| Formula | Space group | Case | Method | Result |
|---|---|---|---|---|
| SnGe | Imm2 | (010) biaxial strain, ε = +2% | r2SCAN | d_max from Ge to its first coordination shell 2.684 Å; perpendicular strain ε⊥ along the (010) normal -1.335 % |
| Pb2SnHgTe4 | P4/mmm | (110) biaxial strain, ε = +3% | PBEsol | unit-cell parameter a 4.488 Å; lattice parameter c 13.09 Å; volumetric mass density 7.842 g/cm^3; mean nearest-neighbour distance 3.114 Å; minimum first-shell coordination distance d_min of Hg 3.113 Å; d_max from Hg to its first coordination shell 3.374 Å |